First-principles data

DFT-r2SCAN gives Li4IrO5 (I4/m) a conduction-band effective mass of 3.50 mₑ. DFT-r2SCAN predicts that V2Al3 (C2/m) (remark: metallic, and in good metals electrons carry most of the heat) has an electronic thermal conductivity κe at 300 K estimated using the Wiedemann-Franz law of 45 W m⁻¹ K⁻¹, a Pugh ratio (K/G) of 1.46, a longitudinal sound velocity of 7.96 km/s, a S-wave velocity VS of 4.76 km/s, an average acoustic velocity of 5.27 km/s, a θD of 645 K and a glass limit of κ_lat of 1.6 W m⁻¹ K⁻¹. DFT-r2SCAN predicts that Ba2NiCuN (P4/mmm) has a N_5d(EF) of Ba in states/(eV·Ba atom) of 0.45, a N_3d(EF) of Ni in states/(eV·Ni atom) of 0.54, a N_3d(EF) of Cu in states/(eV·Cu atom) of 0.025 and a N_2p(EF) of N in states/(eV·N atom) of 0.27. DFT-r2SCAN gives BaGdAuS3 (Cmcm) an a-axis hole effective mass of 0.52 mₑ, an effective hole mass along the crystallographic c axis of 1.4 mₑ and a mh* (∥ b) of 2.4 mₑ. r²SCAN+U predicts that ZnNi3(P2O7)2 (P2_1/c) has a net spin moment of 0.00 μB/atom. DFT-r2SCAN predicts that LaPd2Al (P63/mmc) has a real part of the relative permittivity at 633 nm of -2.8 and an imaginary part of the dielectric function at 633 nm of 9.6. r²SCAN+U predicts that MgNi2O4 (Pmmn) has an avg. Bader charge (Mg) of 1.77 e, an avg. Bader charge (Ni) of 1.43 e and an avg. Bader charge (O) of -1.16 e. r²SCAN+rVV10 gives LaPtBi (P6_3mc) a CIE L* of 78, a CIELAB a* of 1, a CIELAB yellow-blue coordinate b* of 10 and a chroma C* of 10.